Task: estimate the PBEsol result for the (11-20) surface of hexagonal TlYSeTe in P-6m2, #187 (film 10.5 angstroms in thickness).
Answer: surface formation energy 0.54 J/m²

Q: What does AM05 give for the (001) surface of orthorhombic Mg2SiO4 in Fddd, #70 (film 13.5 angstroms in thickness) (remark: doubtful: it includes the strain energy of another functional's geometry)?
A: The surface formation energy is 1.20 J/m².

Task: estimate the HSE06 result for the (10-11) surface of rhombohedral HfMgO3 in R-3, #148 (film 4.4 angstroms in thickness).
Answer: surface formation energy 0.85 J/m²

Task: estimate the PBEsol result for the (10-10) surface of hexagonal Al3RhCa2 in P6_3/mmc, #194 (film 14.4 angstroms in thickness).
Answer: surface formation energy 1.01 J/m²

Q: What does GAM give for the (110) surface of orthorhombic HgAg2GeSe2Te2 in Fmm2, #42 (film 6.1 angstroms in thickness) (remark: doubtful: it includes the strain energy of another functional's geometry)?
A: The surface formation energy is 0.27 J/m².

Q: What does PBEsol give for the (10-10) surface of trigonal Pd7Rh2 in P-31m, #162 (film 4.1 angstroms in thickness)?
A: The surface formation energy is 2.22 J/m².

Q: What does SCAN+rVV10 give for the (110) surface of Mg4La2PtAg in Amm2 (3.9 Å film) (remark: doubtful: it includes the strain energy of another functional's geometry)?
A: The surface formation energy is 1.00 J/m².

Q: What does HSE06 give for the (100) surface of tetragonal Mo4Zr in I4/m, #87 (film 10.7 angstroms in thickness) (remark: doubtful: it includes the strain energy of another functional's geometry)?
A: The surface formation energy is 2.76 J/m².

Task: estimate the LDA result for the (110) surface of tetragonal RhZr2Mg in P4mm, #99 (film 9.1 angstroms in thickness) (remark: doubtful: it includes the strain energy of another functional's geometry).
Answer: surface formation energy 1.75 J/m²

Q: What does r2SCAN+SOC give for the (11-20) surface of rhombohedral BiTlLiCs in R3m, #160 (film 7.3 angstroms in thickness) (remark: doubtful: it includes the strain energy of another functional's geometry)?
A: The surface formation energy is 0.28 J/m².

Q: What does PBEsol give for the (11-20) surface of rhombohedral InAsF6 in R-3, #148 (film 7.6 angstroms in thickness)?
A: The surface formation energy is 0.05 J/m².

Q: What does HSE06 give for the (10-10) surface of rhombohedral GaZnAu4Sc2 in R-3m, #166 (film 6.6 angstroms in thickness) (remark: doubtful: it includes the strain energy of another functional's geometry)?
A: The surface formation energy is 1.15 J/m².

Task: estimate the r2SCAN result for the (11-20) surface of rhombohedral Ni2Co3 in R-3m, #166 (film 7.3 angstroms in thickness).
Answer: surface formation energy 2.56 J/m²

Q: What does r2SCAN give for the (100) surface of BeCd3Te4 in I-42m (12.5 Å film)?
A: The surface formation energy is 0.73 J/m².

Task: estimate the HSE06 result for the (311) surface of 3C-Ag (film 12.2 angstroms in thickness) (remark: doubtful: it includes the strain energy of another functional's geometry).
Answer: surface formation energy 0.90 J/m²
Experimentally, Ag (Fm-3m) has a mean surface energy of 1.14 J/m² (crystal-vapor).

Q: What does PBEsol give for the (001) surface of cubic Co5Se8 in F-43m, #216 (film 14.5 angstroms in thickness)?
A: The surface formation energy is 0.46 J/m².

Task: estimate the r2SCAN+rVV10 result for the (100) surface of tetragonal RhIr2Cr in I-4m2, #119 (film 7.5 angstroms in thickness) (remark: doubtful: it includes the strain energy of another functional's geometry).
Answer: surface formation energy 3.16 J/m²

Q: What does r2SCAN+SOC give for the (110) surface of tetragonal La5P4S in I4/mmm, #139 (film 11.9 angstroms in thickness) (remark: doubtful: it includes the strain energy of another functional's geometry)?
A: The surface formation energy is 0.67 J/m².

Task: estimate the rMS-RPBEl result for the (100) surface of YZnRhGe2 in I-4m2 (8.0 Å film) (remark: doubtful: it includes the strain energy of another functional's geometry).
Answer: surface formation energy 1.31 J/m²

Q: What does HSE06 give for the (11-20) surface of hexagonal CuNi2Ru in P-6m2, #187 (film 3.8 angstroms in thickness) (remark: doubtful: it includes the strain energy of another functional's geometry)?
A: The surface formation energy is 1.61 J/m².

Task: estimate the EAM (force field) result for the (110) surface of Ti4MoCo3 in P4/mmm (4.3 Å film).
Answer: surface formation energy 1.73 J/m²

Task: estimate the MACE-MPA-0 (machine-learned potential) result for the (100) surface of tetragonal ZnLaPO in P4/nmm, #129 (film 8.0 angstroms in thickness).
Answer: surface formation energy 0.87 J/m²

Task: estimate the HSE06 result for the (110) surface of cubic BiNiZr in F-43m, #216 (film 4.4 angstroms in thickness) (remark: doubtful: it includes the strain energy of another functional's geometry).
Answer: surface formation energy 1.18 J/m²

Task: estimate the PBEsol result for the (001) surface of TlHfS2Cl in P21/m (8.4 Å film).
Answer: surface formation energy 0.09 J/m²